First-principles data

[HISS] m-hafnium oxide, Ti in an interstitial position, spin magnetic moments of 1 and 0 μB in charge states +3 and +2, respectively (remark: the spin is unsure; a lower electronic state was found; the host also self-traps holes; such values missed their lab check): PL band width W(0 K) for hole capture by the +2 state = 0.49 eV
[DD-r²SCAN] wurtzite GaN (P63mc), vacancy of Ga next to a vacancy of N, net spin 1 μB at charge +1 and 0 μB at charge 0 (remark: such values missed their lab check): emission bandwidth at 0 K for electron capture by a center of charge +1 = 0.43 eV, PL band width W(0 K) for hole capture by the 0 state = 0.38 eV
[r2SCAN] 4H-silicon carbide, Rh-for-Si substitution, Si_h site, net magnetic moment 2 μB when the charge is -1 and 3 μB when it is -2 (remark: such values missed their lab check): PL band width W(0 K) for hole capture by the -2 state = 0.34 eV
[HISS] quartz (silica) (P3221, no. 154), P-for-O substitution, spin magnetic moments of 1 and 0 μB in charge states +4 and +3, respectively, metastable in charge state +3 (remark: it has rearranged away from the named sites; one charge is never the lowest (negative U); a lower electronic state was found; an unsure charge correction; such values missed their lab check): emission bandwidth at 0 K for electron capture by a center of charge +4 = 0.62 eV, PL band width W(0 K) for hole capture by the +3 state = 0.62 eV
[r2SCAN] silicon (Si), substitutional Au, spin magnetic moments of 2 and 1 μB in charge states +1 and 0, respectively (remark: the spin is unsure; a lower electronic state was found; such values missed their lab check): emission bandwidth at 0 K for electron capture by a center of charge +1 = 0.06 eV
[DD-r²SCAN] β-gallium oxide (C2/m, no. 12), N-for-O substitution, O site, CN = 4 (Ga), d_avg = 2.01 Å, M = 1 μB (q = 0), 0 μB (q = -1), metastable at q = 0 (remark: the host also self-traps holes; such values missed their lab check): PL band width W(0 K) for hole capture by the -1 state = 0.50 eV
[HISS] beta-silicon nitride (P63/m, no. 176), Os-for-Si substitution, spin magnetic moments of 1 and 2 μB in charge states -3 and -4, respectively (remark: one charge is never the lowest (negative U); the spin is unsure; an unsure charge correction; such values missed their lab check): PL band width W(0 K) for hole capture by the -4 state = 0.48 eV
[DD-r²SCAN] monoclinic zirconia, Re-for-Zr substitution, spin magnetic moments of 0 and 1 μB in charge states -3 and -4, respectively, metastable in charge state -3 (remark: one charge is never the lowest (negative U); a lower electronic state was found; the host also self-traps holes; such values missed their lab check): PL band width W(0 K) for hole capture by the -4 state = 0.50 eV
[HISS] InGaZnO4 (P2/m), S on O's site, with its cations ordered, on the O site with 2 Ga + 2 Zn neighbours at a mean 1.99 Å, net spin 1 μB at charge +3 and 0 μB at charge +2, in a metastable form at charge +3 (remark: one charge is never the lowest (negative U); an unsure charge correction; such values missed their lab check): emission bandwidth at 0 K for electron capture by a center of charge +3 = 0.43 eV
[DD-r²SCAN] indium phosphide (InP), Ir-for-In substitution, spin magnetic moments of 1 and 2 μB in charge states +1 and 0, respectively (remark: the spin is unsure; such values missed their lab check): emission bandwidth at 0 K for electron capture by a center of charge +1 = 0.13 eV, PL band width W(0 K) for hole capture by the 0 state = 0.13 eV
[DD-r²SCAN] α-Al2O3 (R-3c), interstitial Rh, net spin 2 μB at charge +1 and 1 μB at charge 0 (remark: such values missed their lab check): emission bandwidth at 0 K for electron capture by a center of charge +1 = 0.54 eV, PL band width W(0 K) for hole capture by the 0 state = 0.67 eV
[HSE06] ordered Hf0.5Zr0.5O2 (Pc, no. 7), Ga-for-Hf substitution, spin magnetic moments of 1 and 0 μB in charge states -2 and -3, respectively (remark: one charge is never the lowest (negative U); the same atoms are lower as another defect; the host also self-traps holes; such values missed their lab check): PL band width W(0 K) for hole capture by the -3 state = 0.56 eV